{"formula": "bare Cu(111) versus methylated amorphous SiO2 (a model of SiOCH), with 2.8 Si-CH3 and 1.4 OH per nm²", "case": "initial uptake of bis(ethylcyclopentadienyl)ruthenium after the inhibitor methanethiol (100 Pa; a full layer wherever it stays), precursor at 10 Pa", "xc": "transition-state theory on optB88-vdW//r2SCAN+rVV10 (no better than guessing on published processes)", "remark": "r2SCAN+rVV10 missed its lab check on sticking probabilities; first steps on ideal surfaces, not a film's selectivity; one patch of a glass that a learned potential made; the limits are for a further step that takes 1 s or no time; the slab may have a lower form; this approach missed its lab check on selectivity", "minimum log10 ratio of the uptake rate on Cu(111) to that on SiOCH at 150 °C": -3.1, "maximum log10 ratio of uptake rates, Cu(111) over SiOCH, at 150 °C (upper bound)": 2.2}